Computed values

compound, symmetry, case, method, remark, result
Sn2S3Te, "P3m1, #156", "ε_[1-100] = -1.5%, uniaxial", rev-vdW-DF2, -, D(E) averaged from about 0.2 eV below to about 0.2 eV above EF 0.274 states/eV per atom; E_strain 0.960 meV/atom; uniaxial stress σ (positive in tension) -0.874 GPa
ScLuZr6, "P-6m2, #187", -, r2SCAN, -, D(E) averaged from about 0.2 eV below to about 0.2 eV above EF 0.750 states/eV per atom
Ni5GaAs, "P4/mmm, #123", -, HISS, -, D(E) averaged from about 0.2 eV below to about 0.2 eV above EF 0.098 states/eV per atom
Sr3C, Cmme, -, HSE06, -, D(E) averaged from about 0.2 eV below to about 0.2 eV above EF 0.722 states/eV per atom
ZrSnSe2Te2, "P2/m, #10", lattice parameters set to TiSnSe2Te2 values, PBEsol+SOC, -, D(E) averaged from about 0.2 eV below to about 0.2 eV above EF 0.463 states/eV per atom
Hg4SrAs2, "R-3m, #166", "ε_[11-20] = -2.4%, uniaxial", TM, -, D(E) averaged from about 0.2 eV below to about 0.2 eV above EF 0.324 states/eV per atom
TiMoN2, "P63/mmc, #194", applied [1-100]–[0001] shear of +0.75%, PBEsol, -, D(E) averaged from about 0.2 eV below to about 0.2 eV above EF 0.408 states/eV per atom; E_strain 0.395 meV/atom; τ 1.767 GPa
Zr2Co2Cu, "C2/c, #15", -, SOGGA11, -, D(E) averaged from about 0.2 eV below to about 0.2 eV above EF 1.009 states/eV per atom
MgTiZn, "P4/nmm, #129", lattice parameters set to MgHfZn values, PBEsol, -, D(E) averaged from about 0.2 eV below to about 0.2 eV above EF 0.729 states/eV per atom
ScTa2In3, "Cmmm, #65", -, MGGAC, -, D(E) averaged from about 0.2 eV below to about 0.2 eV above EF 0.526 states/eV per atom
HfZnBi, "I4/mmm, #139", applied [110]–[001] shear of +1.5%, PBEsol, -, D(E) averaged from about 0.2 eV below to about 0.2 eV above EF 0.449 states/eV per atom; E_strain 0.569 meV/atom; τ 0.555 GPa
CrTiNbN3, "I4mm, #107", -, r2SCAN, not the ground state, D(E) averaged from about 0.2 eV below to about 0.2 eV above EF 0.388 states/eV per atom; near-EF spin polarization 16.22 %; maximum local spin moment 2.555 μB
TaPt3, "Pm-3m, #221", "(110) biaxial strain, ε = +1%", r2SCAN, -, D(E) averaged from about 0.2 eV below to about 0.2 eV above EF 1.208 states/eV per atom; mean carrier speed at the Fermi energy 2.595 10⁵ m/s; E_strain 3.304 meV/atom; mean biaxial stress (tension positive) 3.470 GPa
I (iodine), "I4/mmm, #139", under 2 GPa pressure, PBEsol+D3(BJ), -, D(E) averaged from about 0.2 eV below to about 0.2 eV above EF 0.450 states/eV per atom; mean carrier speed at the Fermi energy 13.24 10⁵ m/s
BiVSe4, C2/m, -, rev-vdW-DF2, -, D(E) averaged from about 0.2 eV below to about 0.2 eV above EF 0.618 states/eV per atom; near-EF spin polarization 43.09 %; maximum local spin moment 0.722 μB
Cu6InSn, "P-6m2, #187", "ε_biax = +1.5% in the (0001) plane, all other strains zero", PBEsol, -, D(E) averaged from about 0.2 eV below to about 0.2 eV above EF 0.312 states/eV per atom; E_strain 4.463 meV/atom; mean biaxial stress (tension positive) 3.668 GPa
CoNi2Al, P4/mmm, -, MS-B86bl, -, D(E) averaged from about 0.2 eV below to about 0.2 eV above EF 0.549 states/eV per atom; mean carrier speed at the Fermi energy 2.970 10⁵ m/s; near-EF spin polarization -63.08 %; maximum local spin moment 1.662 μB
1T-silicon ditelluride, -, "under uniaxial strain of +2.4% in the [1-100] direction, other dimensions fixed", HSE06+D3(BJ), "doubtful: the k-mesh, or the interpolation on it, may be too coarse", D(E) averaged from about 0.2 eV below to about 0.2 eV above EF 0.316 states/eV per atom
MgZrCo2, Fm-3m, -, r2SCAN, -, D(E) averaged from about 0.2 eV below to about 0.2 eV above EF 0.297 states/eV per atom; mean carrier speed at the Fermi energy 3.338 10⁵ m/s
Fe6N, P-31m, -, HSE06, -, D(E) averaged from about 0.2 eV below to about 0.2 eV above EF 0.264 states/eV per atom; near-EF spin polarization -59.31 %; maximum local spin moment 2.964 μB
Ru2NiGe2, "I4mm, #107", -, WC, "doubtful: the average over energy may be far from the value at the Fermi level itself, and can even change the other way", D(E) averaged from about 0.2 eV below to about 0.2 eV above EF 0.911 states/eV per atom
CaGe2P2, R-3m, +1.6% biaxial strain in the (0001) plane, BLYP, -, D(E) averaged from about 0.2 eV below to about 0.2 eV above EF 0.055 states/eV per atom
TaCo2, Fd-3m, "+1.5% biaxial strain in the (001) plane, other dimensions held", HSE06, -, D(E) averaged from about 0.2 eV below to about 0.2 eV above EF 0.661 states/eV per atom; near-EF spin polarization -13.90 %; maximum local spin moment 2.042 μB
MnFe5PtPd, "Amm2, #38", -, r2SCAN, -, D(E) averaged from about 0.2 eV below to about 0.2 eV above EF 0.589 states/eV per atom; near-EF spin polarization -53.70 %; maximum local spin moment 3.574 μB